DFT results

formula  symmetry  system  functional  remark  result
CrPd2Ni3P3  Amm2  -  HSEsol  -  volume 11.8 Å³/atom
LaAg2Zn  R-3m  -  r2SCAN meta-GGA  -  volume 22.6 Å³/atom
tetragonal Ti4Zn  I4/mmm  under biaxial strain of +2.4% in the (100) plane  HSEsol  -  calculated band gap 0.00 eV
SnB2TiS6  R-3  +1% biaxial strain in the (0001) plane  PET-OMat-S (machine-learned potential)  without LO-TO splitting  highest zone-center phonon frequency 790 cm-1